| Crystal | Case | Method | Remark | Vacancy migration barrier along [-101] (Ir vacancy) [eV] | Vacancy migration barrier along [1-21] (Ir vacancy) [eV] |
|---|---|---|---|---|---|
| Ir self-diffusion along the coincidence interface of Ir(111) with Ti-terminated TiN(111) | matched at 16:13 surface cells, rotated by 13.9°, TiN strained by 0.8% and 0.8% | r2SCAN | this method missed its lab check; an idealized interface; metastable, as the host can rebuild around the defect | 2.33 | 2.33 |